First-principles data

TaTe$_3$ (P2$_1$/m, no. 11), neutral Ta self-interstitial (Ta$_{\mathrm{i}}$), 32-atom cell, Ta-rich
functional: LDA
remark: doubtful: it includes the strain energy of another functional's geometry
formation energy: 1.00 eV

Sr$_2$MgRhO$_6$ (R$\bar{3}$, no. 148), Sr-site Na (Na$_{\mathrm{Sr}}$), 1 in 6
functional: MACE-MPA-0 (machine-learned potential)
remark: not the ground state
substitution energy: 4.15 eV

FeTi$_2$Si$_2$ (C2/m, no. 12), (010)-oriented surface, 5.6 Å film
functional: PBEsol+DMFT
largest lasting moment of a d shell in the paramagnet: 1.779 μB
largest instantaneous moment of a d shell: 2.240 μB

Hf2FePdCu2Al2 (Pmm2), Ni substituting for Pd, 1 in 4
functional: r2SCAN
substitution energy: 0.43 eV

Sr$_2$Mg$_2$SiSn (P2$_1$/m, no. 11)
functional: HSE06
volume: 28.1 Å³/atom

TiVRhGa (F-43m), (110) surface, 4.3 Å film
functional: r2SCAN
surface energy: 2.11 J/m2

CrCoGe (P6$_3$/mmc, no. 194), Ge-site As (As$_{\mathrm{Ge}}$), 1 in 12
functional: HSE06
density of states within about 0.4 eV of the Fermi level: 0.328 states/eV per atom
spin polarisation near the Fermi level: 31.16 %
net spin moment of the cell: 41.81 μB
largest spin moment on one atom: 3.010 μB

Cr$_4$GeSe$_8$ (F$\bar{4}$3m, no. 216), neutral Ge-on-Se antisite defect (Ge$_{\mathrm{Se}}$) (3-fold site), 26-atom cell
functional: PBEsol
mean outward shift of the defect site's first shell of neighbours: -0.113 Å
largest shift of a host atom: 0.145 Å